DFT results

DFT-r2SCAN predicts that Ni5RhPt4 (P4/mmm, #123) has a mean Bader charge (Ni) of 0.38 e, a mean Bader charge (Rh) of -0.20 e and a mean Bader charge (Pt) of -0.43 e.
DFT-r2SCAN gives Cu3Au6Zn2 (P-1, #2) a mean Bader charge (Cu) of 0.28 e, a mean Bader charge (Au) of -0.34 e and a mean Bader charge (Zn) of 0.61 e.
DFT-r2SCAN predicts that La2Pt2Ag3 (C2/m) has a mean Bader charge (La) of 1.55 e, a mean Bader charge (Pt) of -1.19 e and a mean Bader charge (Ag) of -0.24 e.
DFT-r2SCAN predicts that La2Zn4Ga3Al (P-4m2) has a mean Bader charge (La) of 1.45 e, a mean Bader charge (Zn) of -0.50 e, a mean Bader charge (Ga) of -0.52 e and a mean Bader charge (Al) of 0.67 e.
DFT-r2SCAN gives Pd6GaSb2 (P-62m, #189) a mean Bader charge (Pd) of -0.27 e, a mean Bader charge (Ga) of 0.61 e and a mean Bader charge (Sb) of 0.51 e.
r2SCAN+rVV10 gives C10H14NO5P (P2_1, #4) a mean Bader charge (C) of 0.21 e, a mean Bader charge (H) of 0.17 e, a mean Bader charge (P) of 3.62 e, a mean Bader charge (O) of -1.38 e and a mean Bader charge (N) of -1.31 e.
r2SCAN+rVV10 predicts that Ca2GaSbP (P2_1/m, #11) has a mean Bader charge (Ca) of 1.42 e, a mean Bader charge (Ga) of -0.06 e, a mean Bader charge (Sb) of -1.12 e and a mean Bader charge (P) of -1.67 e.
r2SCAN+rVV10 predicts that Ba2Ag2Br (R-3m, #166) has a mean Bader charge (Ba) of 1.27 e, a mean Bader charge (Ag) of -0.81 e and a mean Bader charge (Br) of -0.93 e.